Calculated properties

Q: What does r2SCAN+rVV10 give for C12H14N4O4 (P-1)?
A: The formation energy is -0.10 eV/atom.

Task: estimate the r2SCAN+U+rVV10 result for Co2TeO3Cl2 (P21/m).
Answer: sizes of spin moments (with spin-orbit coupling, Co) 2.55 μB

Q: What does r2SCAN give for GaAu4Mg2 (C2/m)?
A: The quadrupole coupling size (Ga) is 16.9 MHz and the highest NQR line (Ga) is 8.52 MHz.

Task: estimate the r2SCAN result for TiLa3As5 (P63/mcm).
Answer: reflectance (450 nm) 43 %, reflectance (550 nm) 44 %, reflectance (633 nm) 49 % and reflectance (650 nm) 49 %

Q: What does r2SCAN give for LaAuZn11 (C2/m)?
A: The shear modulus is 50.5 GPa, the Young's modulus is 128 GPa, the Poisson ratio is 0.27, the density is 8.37 g/cm³, the hydrostatic bulk modulus is 92.6 GPa and the universal anisotropy index is 0.25.

Q: What does r2SCAN give for SrPt2Zn5 (Immm)?
A: The states at the Fermi level per eV per atom of its element (Sr 4d) is 0.76, the states at the Fermi level per eV per atom of its element (Pt 5d) is 0.21 and the states at the Fermi level per eV per atom of its element (Zn 3d) is 0.008.

Q: What does r2SCAN give for LiIn2PaS6 (R3)?
A: The electron density of states mass is 11 m_e, the effective density of conduction states at 300 K is 8.8e+20 per cm³, the distance to the next conduction band is 0.05 eV, the hole mass is 2.2 m_e, the hole density of states mass is 9.3 m_e and the effective density of valence states at 300 K is 7.2e+20 per cm³.

Q: What does r2SCAN+rVV10 give for Sc2AsI2 (P-3m1)?
A: The volume is 27.7 Å³/atom.

Task: estimate the r2SCAN+rVV10 result for Au2P2S6 (C2/m).
Answer: formation energy -0.14 eV/atom

Task: estimate the r2SCAN+U+rVV10 result for Fe2Rb3I8 (P1).
Answer: electron density of states mass 5.0 m_e, effective density of conduction states at 300 K 2.8e+20 per cm³, distance to the next conduction band of its spin 0.03 eV, hole mass 15 m_e, hole density of states mass 8.3 m_e and effective density of valence states at 300 K 6e+20 per cm³

Q: What does r2SCAN give for NiEr3Si3 (C2/m)?
A: The field gradient Vzz (Ni) is -2.57 ×10²¹ V/m², the field gradient's asymmetry (Ni) is 0.65, the quadrupole coupling size (Ni) is 10.1 MHz and the highest NQR line (Ni) is 5.37 MHz.

Q: What does r2SCAN + SOC give for MgNi2-type Fe2Zr?
A: The magnetic anisotropy constant is -0.034 MJ/m³, the magnetic anisotropy energy is -0.0048 meV per magnetic atom and the spin magnetisation is 0.95 T.
As measured, Fe2Zr (cubic Laves, Fd-3m) has a saturation moment per atom of 1.04 μB (polycrystal, 4.2 K, saturation magnetization).